Simulation summary

## monoclinic intermetallic Sr2Ga2Al in C2/m
r2SCAN meta-GGA results
unscreened plasma frequency: 2.62 eV
RMS Fermi velocity: 3.85 ×10⁵ m/s
ρ_0λ product: 29.7 ×10⁻¹⁶ Ω m²
lowest plasma frequency ω_p: 1.61 eV
max. plasma freq.: 3.39 eV
figure of merit ρλ along the optimal transport axis: 17.3 ×10⁻¹⁶ Ω m²

## HfTi2Ni3PdAs4 in Pm
r2SCAN meta-GGA results
unscreened plasma frequency: 0.98 eV
RMS Fermi velocity: 2.09 ×10⁵ m/s
ρ_0λ product: 113 ×10⁻¹⁶ Ω m²
lowest plasma frequency ω_p: 0.80 eV
max. plasma freq.: 1.09 eV
figure of merit ρλ along the optimal transport axis: 84.8 ×10⁻¹⁶ Ω m²

## tetragonal intermetallic Sr2MnPt4Sn3 in P-4m2
r2SCAN meta-GGA results
unscreened plasma frequency: 3.17 eV
RMS Fermi velocity: 4.48 ×10⁵ m/s
ρ_0λ product: 23.8 ×10⁻¹⁶ Ω m²
lowest plasma frequency ω_p: 1.37 eV
max. plasma freq.: 3.76 eV
figure of merit ρλ along the optimal transport axis: 17.4 ×10⁻¹⁶ Ω m²

## LaRhPtAs2 in P4/nmm
r2SCAN meta-GGA results
unscreened plasma frequency: 3.20 eV
RMS Fermi velocity: 5.31 ×10⁵ m/s
ρ_0λ product: 27.9 ×10⁻¹⁶ Ω m²
lowest plasma frequency ω_p: 2.54 eV
max. plasma freq.: 3.48 eV
figure of merit ρλ along the optimal transport axis: 22.9 ×10⁻¹⁶ Ω m²

## orthorhombic intermetallic Hf5Ru6Zn in Immm
r2SCAN meta-GGA results
unscreened plasma frequency: 4.28 eV
RMS Fermi velocity: 5.42 ×10⁵ m/s
ρ_0λ product: 15.6 ×10⁻¹⁶ Ω m²
lowest plasma frequency ω_p: 3.93 eV
max. plasma freq.: 4.84 eV
figure of merit ρλ along the optimal transport axis: 12.9 ×10⁻¹⁶ Ω m²

## hexagonal CuSe2 (copper selenide) in P6_3/mmc
r2SCAN meta-GGA results
unscreened plasma frequency: 4.38 eV
RMS Fermi velocity: 5.71 ×10⁵ m/s
ρ_0λ product: 15.3 ×10⁻¹⁶ Ω m²
lowest plasma frequency ω_p: 3.97 eV
max. plasma freq.: 5.11 eV
figure of merit ρλ along the optimal transport axis: 11.7 ×10⁻¹⁶ Ω m²
measured: CuSe2 (phase not stated): plasma energy 5.4 eV (approximate, free-carrier part with interband transitions removed, reflectivity Drude-oscillator fit)

## Ca4PtIn in C2/c
r2SCAN meta-GGA results
unscreened plasma frequency: 2.42 eV
RMS Fermi velocity: 3.32 ×10⁵ m/s
ρ_0λ product: 30.2 ×10⁻¹⁶ Ω m²
lowest plasma frequency ω_p: 2.17 eV
max. plasma freq.: 2.65 eV
figure of merit ρλ along the optimal transport axis: 25.8 ×10⁻¹⁶ Ω m²

## Sc3CoSn in P63/mmc
r2SCAN meta-GGA results
unscreened plasma frequency: 2.30 eV
RMS Fermi velocity: 4.29 ×10⁵ m/s
ρ_0λ product: 42.1 ×10⁻¹⁶ Ω m²
lowest plasma frequency ω_p: 1.81 eV
max. plasma freq.: 3.05 eV
figure of merit ρλ along the optimal transport axis: 25.3 ×10⁻¹⁶ Ω m²